We ran PBEsol on Zn2HgCdTe4 (010) [Cm, no. 8] (8.8 Å film) and found that its ionization energy is 5.24 eV.
We ran PBEsol on RbCl2F (110) [P4/mmm, no. 123] (14.0 Å film) and found that its ionization energy is 6.09 eV.
When the (110) surface of CsBr2 [I4/mmm] (10.3 Å film) is calculated with r2SCAN, the ionization energy is 5.82 eV.
We ran TM on Ca2GeS4 (010) [Fddd, no. 70] (12.1 Å film) and found that its ionization energy is 6.10 eV.
We ran PBEsol on HfY2O5 (001) [Cmcm, no. 63] (10.8 Å film) and found that its ionization energy is 4.46 eV.
We ran r2SCAN on Al5PSb4 (11-20) [R3m, no. 160] (4.3 Å film) and found that its ionization energy is 5.55 eV.
We ran PBEsol on In4P3As (11-20) [R3m, no. 160] (10.5 Å film) and found that its ionization energy is 5.10 eV.
When Pb3SSeTe (100) [C2/m, no. 12] (19.5 Å film) is calculated with r2SCAN, the ionization energy is 4.58 eV.
When Ni2Ge3O8 (110) [C2/m, no. 12] (4.9 Å film) is calculated with HSE06, the ionization energy is 7.64 eV.
We ran r2SCAN on the (100) surface of AgCuHgSiS4 [I-4] (5.5 Å film) and found that its ionization energy is 6.01 eV.
When Bi2BaO6 (010) [Fddd, no. 70] (8.1 Å film) is calculated with HSEsol, the ionization energy is 7.56 eV.
We ran HSE06 on SnAuSb2 (110) [I-42d, no. 122] (9.0 Å film) and found that its ionization energy is 4.65 eV.
When ZrMgO3 (10-11) [R-3, no. 148] (8.8 Å film) is calculated with r2SCAN, the ionization energy is 6.58 eV.
When the (010) surface of Ga2AlAsSe3 [Cm] (5.8 Å film) is calculated with PBEsol (remark: doubtful: the cell's symmetry or starting geometry may have kept it from a lower structure), the ionization energy is 4.94 eV.
When AlSiP3 (001) [Pnma, no. 62] (6.1 Å film) is calculated with r²SCAN+D3(BJ), the ionization energy is 5.36 eV.
We ran r2SCAN on SrHN (001) [Cmcm, no. 63] (13.6 Å film) and found that its ionization energy is 2.69 eV.
When TiIn2F6 (010) [C2/m, no. 12] (15.0 Å film) is calculated with r2SCAN, the ionization energy is 6.39 eV.
We ran HSE06+D3 on a 2D sheet of Sn2ZrS2Se4 [Cm, no. 8] (1 layer) (remark: doubtful) and found that its ionization energy is 6.58 eV.
When Hg2MgS3 (100) [Cmc21, no. 36] (12.3 Å film) is calculated with N12, the ionization energy is 5.89 eV.
We ran TM on GaScO3 (001) [C2/c, no. 15] (7.9 Å film) and found that its ionization energy is 6.26 eV.
We ran sX-LDA on the (001) surface of GeSi2 [Pmna] (8.3 Å film, hydrogen-capped) and found that its ionization energy is 5.14 eV.
We ran HSE06 on full-Heusler BiAuSr2 (110) (11.1 Å film) and found that its ionization energy is 3.28 eV.
When the (100) surface of CaTiF6 [C2/m] (8.2 Å film) is calculated with optB88-vdW, the ionization energy is 9.61 eV.
We ran r2SCAN on Al2Sr3Ge4 (110) [C2/m, no. 12] (3.9 Å film) and found that its ionization energy is 2.90 eV.